| crystal | space group | system | functional | remark | result | measured |
|---|---|---|---|---|---|---|
| hcp Ir | P63/mmc, hexagonal | -1% biaxial strain in the (0001) plane | GFN1-xTB (tight binding) | - | frequency of the lowest Γ-point optical mode (negative values denote imaginary frequencies) 64.65 cm⁻¹ | - |
| Sc2InAl3N6 | Amm2, orthorhombic | -1% biaxial strain in the (001) plane | PBE | doubtful | shortest center-to-vertex distance in the Al coordination polyhedron 2.009 Å; longest Al–neighbour distance in the first coordination sphere 2.311 Å | - |
| Ta2O5 | Cmmm, orthorhombic | +1.6% biaxial strain in the (001) plane, other dimensions held | PBEsol | - | avg. NN distance rNN 1.955 Å; shortest center-to-vertex distance in the Ta coordination polyhedron 1.928 Å; longest Ta–neighbour distance in the first coordination sphere 2.231 Å | - |
| TaTe2 | - | ultrathin sheet | CHGNet 0.3.0 (machine-learned potential) | without LO-TO splitting | top zone-centre optical mode 143 cm⁻¹ | - |
| InP | P-6m2, hexagonal | - | PET-OMAD-S (machine-learned potential) | - | Hill shear modulus 22.96 GPa; Hill Young's modulus EH 62.11 GPa; ΔE relative to the WZ phase 337.3 meV/atom | InP (F-43m): shear modulus = 33 GPa, Young's modulus = 86 GPa |
| Ga2AlAs3 | I-4m2, tetragonal | - | MACE-MPA-0+D3(BJ) (machine-learned potential) | - | energy relative to the P-4m2 ordering with 44% unlike pairs -0.316 meV/atom | - |
| WVN2 | P4/mmm, tetragonal | - | PBEsol | doubtful | frequency of the lowest Γ-point optical mode (negative values denote imaginary frequencies) -320.8 cm⁻¹ | - |
| Mn3GaN | Pm-3m, cubic | +0.5% biaxial strain in the (001) plane | PBE | - | volumetric mass density 7.630 g/cc; avg. NN distance rNN 2.045 Å; shortest center-to-vertex distance in the Mn coordination polyhedron 1.881 Å; longest Mn–neighbour distance in the first coordination sphere 1.896 Å; εzz (z normal to the (001) plane) -0.257 % | - |
| Sc7AlN8 | P2/m, monoclinic | - | PET-OMat-S (machine-learned potential) | without LO-TO splitting | top zone-centre optical mode 673 cm⁻¹ | - |
| LaPd2Si3 | P6/mmm, hexagonal | - | PBEsol | - | Hill shear modulus 37.90 GPa; Hill Young's modulus EH 103.8 GPa; elastic modulus C11 171.2 GPa; elastic modulus C12 120.9 GPa; elastic modulus C13 91.58 GPa; elastic modulus C33 251.1 GPa | - |
| MoSi | Cmmm, orthorhombic | on the lattice of TiSi | PBEsol | - | avg. NN distance rNN 2.623 Å; mean bond length between the Mo site and its 12 nearest neighbours 2.721 Å | - |
| HCdSCl | P63mc, hexagonal | - | PBE | - | εs 11.5 | - |
| hexagonal close-packed Pd | - | +1% biaxial strain in the (10-10) plane | PBEsol | - | c-axis lattice parameter 4.605 Å; volumetric mass density 12.00 g/cc; avg. NN distance rNN 2.703 Å; shortest center-to-vertex distance in the Pd coordination polyhedron 2.703 Å; longest Pd–neighbour distance in the first coordination sphere 2.803 Å; εzz (z normal to the (10-10) plane) -1.170 % | unstrained Pd (cubic, Fm-3m): density = 12 g/cm³ (293 K) |
| AgSeVO5 | Pbcm, orthorhombic | - | PBEsol | - | calculated Eg 0.39 eV | - |
| Pt3NiAl4 | R3 | +1.2% biaxial strain in the (0001) plane | EAM (force field) | - | strain energy per atom 1.480 meV/atom; average in-plane stress (σxx + σyy)/2 (tensile > 0) 1.388 GPa | - |
| Al2AsSb | P3m1, trigonal | - | PBEsol | - | elastic modulus C33 126.3 GPa; elastic modulus C44 25.75 GPa; Poisson's ratio (Hill) 0.276; estimated Vickers hardness (empirical correlation) 4.813 GPa; polycrystalline longitudinal sound velocity 5.079 km/s; polycrystalline transverse sound velocity 2.823 km/s | - |